Calculated properties

compound	space group	method	states at Fermi level with spin-orbit coupling [per eV per atom]
Pt2SbS6	C2/m	r²SCAN+rVV10	0.29